zinc-blende GaAs (F-43m), Be on Ga's site next to a vacancy of As, charge -1, spin 1/2, about Cs symmetry; PBEsol on HSE06 geometries (remark: this charge is never the stable one); net spin on all the As atoms 0.37 electrons; net spin on all the Be atoms 0.00 electrons; net spin on all the Ga atoms 0.63 electrons